Calculated properties

Formula	Space group	System	Theory	Remark	Result
rutile TiO₂	-	oxygen-site bromine (Br_O), dopant-favourable growth limit, (Δμ_Br, Δμ_O) = (-1.1, -3.71) eV with respect to the elements	r2SCAN with HSE06 band edges + a polaron self-interaction correction	not converged with the cell's size; not checked against measurements	formation energy (charge 0, Fermi level at VBM) 3.37 eV
quartz (SiO₂)	P3₂21	silver interstitial (Agᵢ), at the chemical-potential limit giving the lowest formation energy, Δμ(Ag) = 0 eV (elemental reference)	r2SCAN with HSE06 band edges	a lower state may be missing; not checked against measurements	formation energy (charge +1, Fermi level at VBM) -1.26 eV; formation energy (charge 0, Fermi level at VBM) 4.79 eV; formation energy (charge -1, Fermi level at VBM) 10.76 eV; defect formation enthalpy with the Fermi energy at midgap 2.64 eV
h-BN	-	boron-site scandium (Sc_B), dopant-favourable growth limit, (Δμ_Sc, Δμ_B) = (-2.06, -0.35) eV with respect to the elements	r2SCAN+rVV10 with HSE06 band edges + a polaron self-interaction correction	not converged with the cell's size; not checked against measurements	formation energy (charge +1, Fermi level at VBM) 3.27 eV
As₂Se₃	C2/m	arsenic-site tin (Sn_As), at the 4i position with 6 Se nearest neighbours, average bond length 2.68 Å, under the growth conditions giving the lowest formation energy, Δμ(Sn) = -0.92 eV, Δμ(As) = 0 eV vs. the elemental references	r2SCAN+rVV10 with HSE06 band edges	not checked against measurements	formation energy (charge +1, Fermi level at VBM) -0.26 eV; formation energy (charge 0, Fermi level at VBM) 0.70 eV; defect formation enthalpy with the Fermi energy at midgap 0.27 eV